First-principles data

r2SCAN+rVV10 predicts that the etch step (*Si)(*SiH)2Si(OH) + H2O2(g) → (*Si)(*SiH)Si(OH)2 + *SiH(OH) (H2O2 breaking the Si-Si chain bond) on Si(110), with one H on each top Si atom (1.25 nm² cell) has a product-state Si-O distance, shorter of the two newly formed bonds of 1.65 Å and a length of the longer of the two newly formed Si-O bonds in the product of 1.68 Å.